* La6FeCl11 (C2/m): r²SCAN+rVV10 shifted to the HSE06 gap refractive index at long wavelengths 2.45, electronic permittivity 5.99, refractive index at 589 nm 2.72, birefringence at long wavelengths 0.180, birefringence at 589 nm 0.734, onset of direct absorption at 1 per μm 1.26 eV
* FeZnBi2O6 (R3, #146): r²SCAN+U shifted to the HSE06 gap refractive index at long wavelengths 2.80, electronic permittivity 7.82, refractive index at 589 nm 2.61, birefringence at long wavelengths 0.442, birefringence at 589 nm 0.462, onset of direct absorption at 1 per μm 1.22 eV
* NaBiWO8S (I-4, #82): r²SCAN shifted to the HSE06 gap + SOC refractive index at long wavelengths 2.02, electronic permittivity 4.10, refractive index at 589 nm 2.08, birefringence at long wavelengths 0.003, birefringence at 589 nm 0.001, Abbe number 25
* BNH3F3 (Pbca, #61): r²SCAN+rVV10 shifted to the HSE06 gap refractive index at long wavelengths 1.39, electronic permittivity 1.93, refractive index at 589 nm 1.39, birefringence at long wavelengths 0.004, birefringence at 589 nm 0.004, Abbe number 130
* InBiEu2O7 (Imma, #74): r²SCAN shifted to the HSE06 gap refractive index at long wavelengths 2.14, electronic permittivity 4.60, refractive index at 589 nm 2.28, birefringence at long wavelengths 0.068, birefringence at 589 nm 0.079, onset of direct absorption at 1 per μm 2.40 eV
* Na3Dy3SnSe8 (R-3m): r²SCAN+rVV10 shifted to the HSE06 gap refractive index at long wavelengths 2.54, electronic permittivity 6.44, refractive index at 589 nm 2.73, birefringence at long wavelengths 0.255, birefringence at 589 nm 0.402, onset of direct absorption at 1 per μm 0.85 eV
* C14H17N5O (P-1): r²SCAN+rVV10 shifted to the HSE06 gap refractive index at long wavelengths 1.80, electronic permittivity 3.25, refractive index at 589 nm 1.88, birefringence at long wavelengths 0.487, birefringence at 589 nm 0.602, Abbe number 11
* MnBa2TeO6 (Fm-3m, #225): r²SCAN+U shifted to the HSE06 gap refractive index at long wavelengths 2.02, electronic permittivity 4.09, refractive index at 589 nm 2.08, onset of direct absorption at 1 per μm 3.48 eV, theoretical onset above band gap 1.17 eV, onset of direct absorption at 10 per μm 4.24 eV
* 15R-ZnS (R3m): r²SCAN shifted to the HSE06 gap refractive index at long wavelengths 2.28, electronic permittivity 5.20, refractive index at 589 nm 2.37, birefringence at long wavelengths 0.014, birefringence at 589 nm 0.016, Abbe number 20; vs lab value: ZnS (phase not stated): refractive index 2.26 (at 3000 nm), electronic permittivity 5.1 (from n squared); ZnS (wurtzite, P63mc): size of the birefringence 0.004 (single crystal, at 1400 nm)
* Sn7TiO16 (Immm, #71): r²SCAN shifted to the HSE06 gap refractive index at long wavelengths 2.00, electronic permittivity 3.98, refractive index at 589 nm 2.04, birefringence at long wavelengths 0.107, birefringence at 589 nm 0.110, Abbe number 29
* CoNiMgF6 (P-31c, #163): r²SCAN+U shifted to the HSE06 gap refractive index at long wavelengths 1.50, electronic permittivity 2.26, refractive index at 589 nm 1.51, birefringence at long wavelengths 0.025, birefringence at 589 nm 0.026, Abbe number 75
* NH4PbCl3 (R3, #146): r²SCAN shifted to the HSE06 gap refractive index at long wavelengths 1.83, electronic permittivity 3.36, refractive index at 589 nm 1.90, birefringence at long wavelengths 0.047, birefringence at 589 nm 0.058, Abbe number 16